Simulation summary

r2SCAN predicts that orthorhombic AgCu2La2 (Cmmm) has an average Bader volume of La of 23.8 Å³, an average Bader volume of Cu of 19.6 Å³ and an average Bader volume of Ag of 29.5 Å³.

r2SCAN gives Ti3Co2Zn3 (P-62m) a volume of 14 A^3/atom.

r2SCAN predicts that orthorhombic Cu5Sr2Si3 (Ibam) has a volume-normalized absorption cross section of a small nanosphere in water (400–700 nm) of 29 μm²/μm³ and a volume-normalized absorption cross section of a small nanosphere in water (700–1350 nm) of 5.3 μm²/μm³.

r2SCAN+U gives tetragonal VInMgO4 (P41) a bulk modulus B of 160 GPa.

r2SCAN gives cubic Ga5In3O12 (Ia-3d) an elastic stiffness constant C11 of 258 GPa, an elastic stiffness constant C12 of 124 GPa and an elastic stiffness constant C44 of 80.0 GPa.

r2SCAN predicts that HfTiNb4 (P-1) has a maximum ρλ over the transport axes of 10.4 ×10⁻¹⁶ Ω m².

r2SCAN+rVV10 predicts that triclinic SbICl6 (P-1) has a DOS effective mass m_d* of the conduction band of 1.3 m₀, a 300 K effective density of conduction-band states N_C of 3.5e+19 cm⁻³, an E_CB2 − E_CB1 of 1.05 eV, a valence-band hole effective mass of 8.2 m₀, a valence-band density-of-states effective mass of 11 m₀ and a valence-band effective DOS at room temperature of 8.6e+20 cm⁻³.

r2SCAN+rVV10 predicts that orthorhombic Ba4PI3 (Cmmm) has a Fermi-level DOS projected onto Ba 5d orbitals (per eV per Ba atom) of 0.72, a Fermi-level DOS projected onto P 3p orbitals (per eV per P atom) of 0.040 and a Fermi-level DOS projected onto I 5p orbitals (per eV per I atom) of 0.033.